Calculated properties

Q: What does HSE06 on r2SCAN geometries give for CdTe (F-43m) with Sb on 6.25% of the Te sites (9.0×10²⁰ cm⁻³) (periodic array of neutral dopants, at the undoped r2SCAN+rVV10 lattice, no spin-orbit coupling) (remark: this method missed its lab check)?
A: The calculated E_g(doped) − E_g(undoped), taken between host-like band edges is -0.140 eV.

Q: What does HISS give for a Ge dangling bond back-bonded to three Ge atoms near the GeO2/Ge(001) interface (0.9 Å into the Ge from interface 1, total charge 0, reaction: Ge-F + H2O → Ge-OH + HF) (remark: one path at one site in one model; an end point may not be fully relaxed; HSE06 and r2SCAN have different tops; not checked against measurements)?
A: The transition-state energy relative to the isolated neutral passivated site and gas-phase H2O is 0.67 eV.

Q: What does binary-encounter-Bethe (BEB) theory on G0W0 levels//ωB97X-D3(BJ) give for gaseous AlCl2(NC4H8) (name: dichloro(pyrrolidino)aluminium) (remark: not checked against measurements)?
A: The total electron impact ionisation cross-section at 10 eV is 0.133 Å², the total electron impact ionisation cross-section at 12 eV is 0.448 Å², the total electron impact ionisation cross-section at 15 eV is 3.00 Å², the total electron impact ionisation cross-section at 20 eV is 8.22 Å², the total electron impact ionisation cross-section at 30 eV is 15.6 Å² and the total electron impact ionisation cross-section at 50 eV is 21.4 Å².

Task: estimate the optB88-vdW//rev-vdW-DF2 result for the reaction 5 TiCpCl3(g) + 31/2 Si2H6(g) → Ti5Si3(s) + 5 cyclo[CH(SiH3)CHCHCHCH](g) + 15/2 SiCl2(g) + 8 H2(g) + 31/2 SiH4(g) (remark: this method missed its lab check, putting depositions too far uphill).
Answer: ΔE_rxn (electronic) 15.13 eV, reaction free energy ΔG(T = 200 °C, p_i = 1 bar for each gas) 5.31 eV, reaction free energy ΔG(T = 300 °C, p_i = 1 bar for each gas) 3.49 eV and reaction free energy ΔG(T = 400 °C, p_i = 1 bar for each gas) 1.71 eV

Task: estimate the harmonic transition-state theory on rev-vdW-DF2 result for the surface reaction CH3CH2OH_ads → CH2CH2OH_ads + H_ads on Mo(110) with 5.3 × 10¹⁴ cm⁻² of preadsorbed I (1.12 nm² surface supercell) (remark: this method missed its lab check on clean surfaces' barriers; the layer rearranges into a higher form than its reference, and a lower one may exist; the barrier may be too high, as the path starts above the reactants' lowest state).
Answer: decadic logarithm of the forward rate coefficient in s⁻¹ at 200 °C 0.5, decadic logarithm of the forward rate coefficient in s⁻¹ at 300 °C 2.4 and decadic logarithm of the forward rate coefficient in s⁻¹ at 400 °C 3.7

Task: estimate the G0W0@ωB97X-D3(BJ)//ωB97X-D3(BJ) result for gaseous Bi(OMe)3 (name: trimethoxobismuth) (remark: not checked against measurements).
Answer: E_B of occupied level 8 (numbered from the HOMO, degenerate levels grouped) 15.7 eV, E_B of occupied level 9 (numbered from the HOMO, degenerate levels grouped) 18.9 eV, E_B of occupied level 10 (numbered from the HOMO, degenerate levels grouped) 21.6 eV, E_B of occupied level 11 (numbered from the HOMO, degenerate levels grouped) 22.2 eV, E_B of occupied level 12 (numbered from the HOMO, degenerate levels grouped) 29.7 eV and E_B of occupied level 13 (numbered from the HOMO, degenerate levels grouped) 30.4 eV

Q: What does binary-encounter-Bethe (BEB) theory on G0W0 levels//ωB97X-D3(BJ) give for gaseous CoI(CO)3 (name: tricarbonyliodocobalt) (remark: not checked against measurements; a ground state's spin is unsure)?
A: The total electron impact ionisation cross-section at 70 eV is 17.3 Å², the total electron impact ionisation cross-section at 100 eV is 17.3 Å², the total electron impact ionisation cross-section at 200 eV is 14.7 Å², the total electron impact ionisation cross-section at 500 eV is 9.21 Å² and the total electron impact ionisation cross-section at 1000 eV is 5.77 Å².

Task: estimate the r2SCAN+rVV10 result for Li-Ta co-doped wurtzite GaN with 4.17% Li and 4.17% Ta on the cation sites (fully relaxed, single Ga44Li2Ta2N48 SQS, single domain).
Answer: clamped-ion piezoelectric coefficient e33 -0.88 C m⁻², internal-strain contribution to the piezoelectric constant e33 1.75 C m⁻² and clamped-ion elastic stiffness C33 446 GPa

Task: estimate the r2SCAN ΔSCF on r2SCAN+rVV10 geometries result for a Mo atom (in ClMoO2; bonded to 2 O and Cl, and to S of the surface) of the adsorbed product of the step S-H* + MoO2Cl2 → S-MoO2Cl* + HCl on Ge(100)-(2×1) with every dimer capped by one SH and one H, the SH groups aligned on one side of the row (adsorbed at a surface density of 0.78 × 10¹⁴ per cm²) (remark: its lab check passed, but had no case like this; its calibration, in a metal, may not carry over; the product may have lower forms; less sure, as electrons probably drifted into a level that the hole pulls down; functionals disagree widely; less sure for a transition metal in a compound).
Answer: E_B(Mo 3d5/2) (adsorbate-free surface E_vac = 0, calibrated to one experimental line) 236.01 eV

Q: What does LAK on r2SCAN geometries give for a Zn atom (bonded to 5 O; to 4 O without the defect; 2.28 Å from the defect) at an O vacancy (charge +2; the missing O was bonded to 3 In and 1 Zn; nearest metals In at 2.0 Å, Zn at 2.3 Å, In at 2.4 Å, In at 2.7 Å and In at 3.5 Å) in amorphous In-Zn oxide (In:Zn = 1:3) (remark: such values missed their lab check; a learned potential made the glass; includes a lasting rearrangement of the glass)?
A: The C_Q (e²qQ/h) of ⁶⁷Zn is 10.8 MHz.

Q: What does PBEsol (partly with r2SCAN force constants) + T-matrix and Boltzmann transport give for an interstitial aluminum atom (Al_i) in c-BN (defect charge +1, carrier-phonon scattering not included) (remark: the same calculation in r2SCAN missed its lab check on dopants that give free carriers; the defect's scattering is probably a little low; from a small supercell, whose images affect the defect strongly)?
A: The lattice heat conductivity for 1 × 10¹⁷ defects per cubic centimetre at 300 K is 861 W m-1 K-1, the lattice thermal conductivity κ_L (300 K, 1e18 defects/cm³) is 805 W m-1 K-1, the lattice thermal conductivity at 300 K for a defect concentration of 1 × 10¹⁹ cm⁻³ is 556 W m-1 K-1 and the lattice thermal conductivity κ_L (300 K, 1e20 defects/cm³) is 220 W m-1 K-1.

Q: What does optB88-vdW//rev-vdW-DF2 give for the loss of one F atom from adsorbed CCF2 to the Ir(100) surface, leaving CCF* and F* (remark: not checked against measurements)?
A: The reaction energy for separately adsorbed reactants and products is -0.33 eV.

Task: estimate the r2SCAN result for an In atom (bonded to 5 O; 3.81 Å from the defect) at an O vacancy (charge 0; the missing O was bonded to 2 In and 2 Ga; nearest metals Ga at 1.8 Å, In at 1.9 Å, Ga at 2.4 Å, In at 2.6 Å and Ga at 3.4 Å) in amorphous InGaZnO4 with a low mass density of 5.53 g cm⁻³ (remark: not checked against measurements; a learned potential made the glass; with the core hole its sign may differ).
Answer: initial-state In 1s binding energy relative to the average for indium in the defect-free film 0.00 eV and initial-state indium 1s core-electron binding energy minus that of the same atom without the defect 0.04 eV

Task: estimate the B3LYP-D4/C-PCM result for the aqueous cleavage of the Ge-O bond of Ge(OH)3-OSiH3 (a cluster model of SiGe's oxide) by HF (1 further explicit water, etchant at 1 mol/L, associative path) (remark: this method missed its lab check).
Answer: rise in G at 25 °C evaluated between the same two points as the ωB97M-V barrier 52.6 kJ mol⁻¹

Task: estimate the r2SCAN result for Os migration by the vacancy mechanism in ZrC [Fm-3m] (on Zr's site, paired with a vacancy of Zr) (remark: not checked against measurements; a lower path may be missing; activation energies built on it missed their lab check).
Answer: 3D migration barrier 5.12 eV and maximum saddle-point energy of the dopant-moving jumps, with the lowest dopant–vacancy pair as zero 4.85 eV

Q: What does G0W0 from r2SCAN + r2SCAN+rVV10 relaxation energies give for an interstitial platinum atom (Pt_i) in rhombohedral Bi2Se3 (remark: a lower state may be missing; spin-orbit coupling matters here, and is left out; less sure for a partly filled d or f shell; not converged with the cell's size; not checked against measurements)?
A: The (0/+2) CTL above the VBM is 0.30 eV.

Task: estimate the PBEsol result for the band of the skeletal bend at C bonded to three C and O (mixed with the skeletal bend at Hf bonded to two Cl and three O; rock of CH3 bonded to C; one mode per cell) at the reacting site after the step O-HfCl3* + tBuOH → O-HfCl2(OtBu)* + HCl (earlier: HfCl4 binds at O-H and loses Cl as HCl) on Q³ α-cristobalite SiO2(101) surface (4.9 SiOH nm⁻²) (1.6 nm² supercell) (remark: such values missed their lab check in r2SCAN+rVV10; the product may have lower forms).
Answer: harmonic frequency 463 cm⁻¹

Q: What does transition-state theory on CCSD(T)//PBE0-D3(BJ) give for the gas-phase reaction ZnMe(OEt) → ZnHMe + MeCHO (remark: not checked against measurements)?
A: The decadic logarithm of k∞ in s⁻¹ at a temperature of 200 °C is -2.7, the decadic logarithm of k∞ in s⁻¹ at a temperature of 300 °C is 0.2 and the decadic logarithm of k∞ in s⁻¹ at a temperature of 400 °C is 2.2.

Task: estimate the PBE0-D3(BJ)//ωB97X-D3(BJ) result for the entrance-channel complex of the protolysis ScBr3(g) + (CH3)3CNH2(g) → Sc((CH3)3CNH)Br2(g) + HBr(g) (singlet spin state) (remark: not checked against measurements).
Answer: enthalpy relative to the separated reactants at 298 K -177.1 kJ mol⁻¹

Q: What does G0W0@ωB97X-D3(BJ)//ωB97X-D3(BJ) give for gaseous GeMeCl3 (name: trichloro(methyl)germane)?
A: The E_B of occupied level 1 (numbered from the HOMO, degenerate levels grouped) is 11.8 eV, the E_B of occupied level 2 (numbered from the HOMO, degenerate levels grouped) is 12.0 eV, the E_B of occupied level 3 (numbered from the HOMO, degenerate levels grouped) is 12.5 eV, the E_B of occupied level 4 (numbered from the HOMO, degenerate levels grouped) is 14.0 eV, the E_B of occupied level 5 (numbered from the HOMO, degenerate levels grouped) is 15.6 eV and the E_B of occupied level 6 (numbered from the HOMO, degenerate levels grouped) is 18.0 eV.

Q: What does LAK on r2SCAN geometries give for SiGe:Se (F-43m, [Se] = 1.5×10²¹ cm⁻³, 6.25% of the Si sublattice) (alloy with chemical order, periodic uncharged dopants, r2SCAN-optimized lattice of the undoped material, site-symmetry group -43m, spin-orbit effects ignored) (remark: not checked against measurements; its carriers are neither clearly free nor bound)?
A: The calculated occupied–unoccupied gap of the doped cell on the sampled k-grid is 0.055 eV.

Q: What does r2SCAN give for an O atom (bonded to 2 Zr at 2.14 to 2.18 Å and 2 Hf at 2.18 to 2.19 Å; 2.8 Å from the defect's centre; 4.3 Å into the orthorhombic Hf0.5Zr0.5O2 from the electrode's outer plane that the polarization points towards) at an O vacancy (1.5 Å outside the electrode's outer plane that the polarization points towards) in a stack of o-phase Hf0.5Zr0.5O2 MIM stack (TiN(111) electrodes, O excess of 5.6 atoms nm⁻²) (remark: one small model of the interface; the oxide has a head-to-head domain wall; includes a wider rearrangement of the stack; atoms move off their sites)?
A: The Bader atomic charge Q_B(O) in the electronic ground state is -1.38 e and the increase in electron population on the core-hole atom from states within about 1 eV of the Fermi energy is 0.00.

Q: What does HSE06 at r2SCAN's lattice give for C on Si's site next to Mg on Si's site in 4H-SiC [P63mc] (4H polytype, charge +1, Cs symmetry, local vibrational mode: the 3rd highest of 4, mostly of atoms other than the defect's C, in a phonon gap) (remark: its lab check passed, but had no case like this; the ground state's spin is unsure)?
A: The harmonic vibrational frequency is 686 cm⁻¹.

Task: estimate the RPBE//rev-vdW-DF2 result for atomic H adsorbed on Si-terminated tetragonal WSi2(112) precovered with 9.6 CO per nm² (1.24 nm² cell) (remark: the same calculation in rev-vdW-DF2 missed its lab check on clean surfaces; the surface itself rearranges; the layer rearranges into a lower form than its reference; the search may have missed a lower arrangement of the layer; may include a further rebuilding of the surface; the layer is metastable).
Answer: formation energy relative to H2(g) 1.55 eV and ΔE_ads relative to the clean surface (positive = weaker adsorption) 2.08 eV

Q: What does PBEsol give for an adsorbed niobium cluster of 5 atoms on clean TiC(100) (best structure from the search, no reaction with the substrate) (remark: the same calculation in r2SCAN+rVV10 missed its lab check)?
A: The per-atom dissociation energy of the supported cluster into isolated adatoms is 1.06 eV, the single-atom removal energy, referenced to an isolated adatom on the surface is 0.93 eV and the per-atom energy with the bulk metal as zero is 1.22 eV.

Q: What does r2SCAN give for Bi migration by the vacancy mechanism in Ni3Si [Pm-3m] (starting from Bi on Ni's site and a vacancy of Ni, whose lowest pair has Bi moved to Si's site) (remark: not checked against measurements; an upper bound; activation energies built on it missed their lab check)?
A: The 3D migration barrier is 2.49 eV and the maximum saddle-point energy of the dopant-moving jumps, with the lowest dopant–vacancy pair as zero is 1.44 eV.

Task: estimate the HSE06 result for an O vacancy holding one H in amorphous Sn-Zn oxide (Sn:Zn = 2:1) (mean over sites, Fermi level at the conduction band minimum, against ½O2 and ½H2) (remark: a learned potential made the glass; not checked against measurements; some of its traps are shallow in r2SCAN, and may ionise in a larger cell; at some sites another trap is over 1 eV lower).
Answer: formation energy of the defect in the -1 charge state 4.26 eV

Task: estimate the PBE0-D3(BJ)/SMD//B3LYP-D4 with 12 explicit outer waters result for the aqueous deprotonation reaction [Fe(C6H5O2)(H2O)4]⁺ → [Fe(C6H4O2)(H2O)4] + H⁺ (ligand, in any protonation state: catecholate) (remark: the same calculation in ωB97M-V/SMD missed its lab check; the method's mean absolute error on like measurements is 2.2 log units).
Answer: acid dissociation constant (pKa) at 25 °C 4.1

Task: estimate the rev-vdW-DF2 result for an ordered monolayer of the thiol C12H23F3S (R-SH → RS* + H*, R = 12,12,12-trifluorododecyl, H* on a surface anion) on bare monoclinic ZrO2(-111) (4.51 molecules per nm², 2 per cell) (remark: this kind of calculation missed its lab check; such changes were mostly too negative; protons moved, so the layer isn't quite the equation's product).
Answer: work function change upon coating (vacuum level shift, no band bending) 0.86 eV

Task: estimate the HSE06 on r2SCAN+rVV10 geometries result for polar Pca2₁ HfO2 with cation-site fractions of 9.38% La and 9.38% V (fully relaxed, one Hf26La3V3O64 SQS, lowest unconstrained polarization switching pathway found for 32 f.u.) (remark: the polar phase is strongly distorted).
Answer: calculated band gap (at the transition state) 3.35 eV

Q: What does r2SCAN give for an O atom (bonded to 2 In and 1 Zn; to 2 In and 2 Zn without the defect; 3.05 Å from the defect) at interstitial H (charge -1; as a hydroxyl; nearest metals Zn at 2.5 Å, Zn at 2.5 Å, In at 2.7 Å, Zn at 2.7 Å and Zn at 2.8 Å) in amorphous indium gallium zinc oxide with an atomic ratio of In:Ga:Zn = 1:1:4 (remark: such values missed their lab check; a learned potential made the glass; metals trap two of the electrons, and in HSE06 such forms are almost never as stable as charge +1; includes a lasting rearrangement of the glass)?
A: The ¹⁷O NMR quadrupolar coupling parameter C_Q is 4.93 MHz and the EFG asymmetry parameter η is 0.56.

Task: estimate the r2SCAN result for a Zn atom (bonded to 3 O; to 4 O without the defect; 1.57 Å from the defect) at an O vacancy with one H 3.1 Å away (charge -1; as H on metal; the missing O was bonded to 1 Ga and 2 Zn; the metals nearest to the vacant site are Zn at 1.6 Å, Ga at 1.6 Å, Zn at 2.2 Å, Zn at 2.6 Å and In at 3.3 Å) in amorphous indium gallium zinc oxide with an atomic ratio of In:Ga:Zn = 2:1:1 (remark: not checked against measurements; a learned potential made the glass; the structure isn't a minimum in HSE06; it may ionize in a larger cell; metals trap two of the electrons, and in HSE06 such forms are almost never as stable as charge +1; without the cell's charged background, about 0.2 eV higher per unit of positive charge; with the core hole its sign may differ).
Answer: initial-state Zn 1s binding energy relative to the average for zinc in the defect-free film 0.28 eV and initial-state zinc 1s core-electron binding energy minus that of the same atom without the defect 0.74 eV